compound	space group	system	method	result
AlB2-type ZrB2	P6/mmm	-	N12	c-axis resistivity–mean free path product 24.96 10⁻¹⁶ Ω m²
tetragonal MoRuW	P4/nmm, #129	on the lattice of NbMoRu	PBEsol	c-axis resistivity–mean free path product 29.62 10⁻¹⁶ Ω m²
tetragonal Al$_2$GaLaPt	I4mm, #107	-	r2SCAN	c-axis resistivity–mean free path product 21.50 10⁻¹⁶ Ω m²
rhombohedral CuRh$_3$Y$_2$	R$\bar{3}$m, #166	-	r2SCAN	c-axis resistivity–mean free path product 12.31 10⁻¹⁶ Ω m²
hexagonal AuCuGe$_2$La$_2$	P$\bar{6}$m2, #187	-	PBEsol	c-axis resistivity–mean free path product 196.5 10⁻¹⁶ Ω m²; Poisson's ratio from the Hill-averaged bulk and shear moduli 0.278; v$_L$ (polycrystal) 4.181 km/s; transverse elastic wave velocity in the polycrystal 2.319 km/s; Debye temperature Θ$_D$ from the average sound velocity 273.3 K
hexagonal HfN$_3$TaV	P$\bar{6}$, #174	-	r2SCAN	c-axis resistivity–mean free path product 13.73 10⁻¹⁶ Ω m²
Ta2V2CN	P3m1	on the lattice of Ta2Nb2CN	r2SCAN	c-axis resistivity–mean free path product 14.51 10⁻¹⁶ Ω m²
trigonal Au$_3$In$_2$Mg	P$\bar{3}$m1, #164	on the lattice of MgRh3In2	PBEsol	c-axis resistivity–mean free path product 9.923 10⁻¹⁶ Ω m²